Calculated properties

According to r²SCAN + T-matrix, Ga on C's site in 4H-SiC (P63mc) (4H polytype, hexagonal (h) C site, charge +2, 3 unpaired electrons) (remark: not checked against measurements; the defect's scattering is probably a little low; a charged defect's resonance can depend on the cell's size; leaves out scattering by the defect's spin or reorientation) has a lowest phonon scattering resonance frequency (sharp or broad) from phase-shift analysis of 4.2 THz.